Calculated properties

We ran vdW-DF-cx on BiAsSe<sub>3</sub> (P2<sub>1</sub>/c) and found that its volume is 26 Å³/atom.
When the (310) surface of Ba4Zn5As4O3 (Pmna) is calculated with r²SCAN, the ionization energy is 4.0 eV.
When Ti<sub>2</sub>Pt<sub>3</sub>AuAl<sub>14</sub> intermetallic (I4/mmm) is calculated with r²SCAN, the net moment is 0.0 μB/atom.
We ran r²SCAN on the (331) surface of iron nickel silicide (FeNi<sub>6</sub>Si) (Fm-3m) and found that its surface energy is 2.4 J/m2.
When potassium zinc telluride (K<sub>2</sub>Zn<sub>13</sub>Te<sub>14</sub>) (P4<sub>2</sub>/nmc) is calculated with r²SCAN+rVV10, the density is 5.41 g/cm³, the energy above competing phases is 27 meV/atom and the cohesive energy is 2.62 eV/atom.
When cesium potassium selenide (CsKSe<sub>2</sub>) (Pmmn) is calculated with HSE, the theoretical least direct gap is 2.38 eV and the theoretical band gap with spin-orbit coupling is 2.08 eV.
We ran r²SCAN on ThRu4Ge2 (P42/mnm) and found that its volume is 17 Å³/atom.
We ran r²SCAN on the (001) surface of Ca3Al2Ge2 (Immm) and found that its surface energy is 0.5 J/m2.
When cesium bismuth tantalum oxide (Cs<sub>5</sub>BiTaO<sub>3</sub>) (Cmc2<sub>1</sub>) is calculated with r²SCAN+rVV10, the net moment is 0.0 μB/atom.
We ran r²SCAN on the (0001) surface of calcium tantalum oxide (Ca<sub>5</sub>Ta<sub>4</sub>O<sub>15</sub>) (P321) and found that its surface energy is 0.8 J/m2.
When strontium silver technetium oxide (Sr<sub>2</sub>AgTcO<sub>6</sub>) (P2<sub>1</sub>/c) is calculated with HSE, the theoretical least direct gap is 1.36 eV and the theoretical band gap with spin-orbit coupling is 1.33 eV.
When PbAl2O4 (Ama2) (start: r²SCAN) is calculated with G0W0@r²SCAN, the least direct gap by G0W0 from r2SCAN is 6.33 eV and the excess of the least direct gap over the band gap by G0W0 from r2SCAN is 0.00 eV.
When Mg<sub>3</sub>CH<sub>3</sub>Br<sub>5</sub> (P31m) is calculated with r²SCAN+rVV10, the energy of formation is -1.1 eV/atom.
We ran r²SCAN on Fe<sub>5</sub>Ga<sub>3</sub> intermetallic (Cmmm) and found that its largest atomic moment is 2.78 μB, its magnetisation is 1.50 T, its size of the spin polarisation at Fermi level is 12 % and its lead of parallel spins over the best other order is 74 meV per magnetic atom.
We ran r²SCAN on Sr<sub>4</sub>Sm<sub>4</sub>Ga<sub>3</sub>AlO<sub>16</sub> (P-1) and found that its energy of formation is -3.1 eV/atom.
We ran the study of a defect (r²SCAN, against HSE06's band edges) on a Ge<sub>As</sub> center in AgAsO<sub>2</sub>F<sub>2</sub> (Cmmm) and found that its defect's formation energy in mid-gap, under the growth that favours it is 0.64 eV.
We ran r²SCAN+rVV10 on arsenic dioxide (Pnma) and found that its hole self-trapping energy is 0.97 eV and its depth of the self-trapped hole's level is 2.64 eV.
When mercury(II) chromate (C2/c) is calculated with r²SCAN+U, the bulk modulus is 34 GPa.
We ran GGA-PBEsol on Ti<sub>2</sub>Co intermetallic (Fd-3m) and found that its bulk modulus is 163 GPa.
When MnIn11W12O48 (Cmmm) is calculated with r²SCAN+U, the energy of formation is -2.1 eV/atom.
We ran r²SCAN+rVV10 on thallium phosphide (P-3m1) and found that its net moment is 0.0 μB/atom.
When Ga<sub>4</sub>As<sub>2</sub>O<sub>9</sub> (Pmna) is calculated with r²SCAN, the shear modulus is 59 GPa and the Young's modulus is 153 GPa.
When LiNiCuZnSb<sub>2</sub> (R3m) is calculated with r²SCAN+rVV10, the density is 7.02 g/cm³, the energy above competing phases is 35 meV/atom, the cohesive energy is 3.27 eV/atom and the states at Fermi level is 0.37 per eV per atom.
When erbium oxide fluoride (Pnma) is calculated with r²SCAN, the density is 9.49 g/cm³ and the energy above competing phases is 50 meV/atom. Experimentally, ErOF (phase not stated) has a density of 8.65 g/cm³.